{"compound": "beta-N4Si3", "space_group": "P63/m", "system": "Au-on-Si substitution, charge -3, atom: N with 2 Si at 1.62 Å and 1 Au at 2.46 Å, 2.5 Å from the defect", "method": "HSE06 ΔSCF on r2SCAN geometries", "remark": "such values missed their lab check", "core-level N 1s binding-energy shift (relative to the same site in the perfect crystal) [eV]": -3.74, "core-level N 1s binding-energy shift (relative to the mean over N's sites in the perfect crystal) [eV]": -4.04}